r2SCAN meta-GGA run on Pd8AlTe2 (C2/m) finished: real relative permittivity (n² − k²) at 633 nm = -3.3, imaginary part of the relative permittivity at 633 nm = 18
r2SCAN meta-GGA run on Rh2MnIn (P4/mmm) finished: real relative permittivity (n² − k²) at 633 nm = -1.3, imaginary part of the relative permittivity at 633 nm = 20
r2SCAN meta-GGA run on Pd5GaSi (P4/mmm) finished: real relative permittivity (n² − k²) at 633 nm = -3.0, imaginary part of the relative permittivity at 633 nm = 29
r2SCAN+rVV10 run on AuIn4S3 (Pmmn) finished: real relative permittivity (n² − k²) at 633 nm = 7.5, imaginary part of the relative permittivity at 633 nm = 9.5
r2SCAN+rVV10 run on SrGaSb (Pnma) finished: real relative permittivity (n² − k²) at 633 nm = 11, imaginary part of the relative permittivity at 633 nm = 16
r2SCAN meta-GGA run on HfNb2Mo8 (C2/m) finished: real relative permittivity (n² − k²) at 633 nm = -1.9, imaginary part of the relative permittivity at 633 nm = 28
r2SCAN meta-GGA run on Ni3TiTe4 (P-43m) finished: real relative permittivity (n² − k²) at 633 nm = 2.4, imaginary part of the relative permittivity at 633 nm = 8.3
r2SCAN meta-GGA run on Ag3GaAl3 (P6_3/m) finished: real relative permittivity (n² − k²) at 633 nm = -28, imaginary part of the relative permittivity at 633 nm = 25
r2SCAN+rVV10 run on SrPdZrTe3 (P2_1/m) finished: real relative permittivity (n² − k²) at 633 nm = 13, imaginary part of the relative permittivity at 633 nm = 10
r2SCAN+rVV10 run on KHg2F6 (C2/m) finished: real relative permittivity (n² − k²) at 633 nm = 1.7, imaginary part of the relative permittivity at 633 nm = 0.34
r2SCAN meta-GGA run on Sr2Pd3AsP2 (Immm) finished: real relative permittivity (n² − k²) at 633 nm = 0.68, imaginary part of the relative permittivity at 633 nm = 10
r2SCAN meta-GGA run on Zr6RhIn2 (P-62m) finished: real relative permittivity (n² − k²) at 633 nm = 1.1, imaginary part of the relative permittivity at 633 nm = 20
r2SCAN meta-GGA run on Ca3Ni7Al2 (R-3m) finished: real relative permittivity (n² − k²) at 633 nm = -9.2, imaginary part of the relative permittivity at 633 nm = 14
r2SCAN meta-GGA run on CrNi9Si2 (P4/mmm) finished: real relative permittivity (n² − k²) at 633 nm = -12, imaginary part of the relative permittivity at 633 nm = 30
r2SCAN meta-GGA run on Ca2Rh5Sn4 (Fmmm) finished: real relative permittivity (n² − k²) at 633 nm = -2.9, imaginary part of the relative permittivity at 633 nm = 13
r2SCAN meta-GGA run on TiCo2 (P63/mmc) finished: real relative permittivity (n² − k²) at 633 nm = -1.8, imaginary part of the relative permittivity at 633 nm = 24